First-principles data

Q: What does r2SCAN+rVV10 give for PtPdSe4 (P21/c, No. 14) (+3% isotropic strain within the (001) plane) (remark: without LO-TO splitting)?
A: The highest Γ-point phonon frequency is 251 cm⁻¹.

Task: estimate the PET-OMat-S (machine-learned potential) result for SnAg4In3 (P-6m2, No. 187) (remark: without LO-TO splitting).
Answer: highest Γ-point phonon frequency 136 cm⁻¹

Q: What does PET-OMat-S (machine-learned potential) give for Ca3La2 (R-3m) (at 4 GPa) (remark: without LO-TO splitting)?
A: The highest Γ-point phonon frequency is 185 cm⁻¹.

Q: What does LDA give for rock-salt TaC (Fm-3m) (+3% uniaxial strain along [111]) (remark: without LO-TO splitting)?
A: The highest Γ-point phonon frequency is 559 cm⁻¹.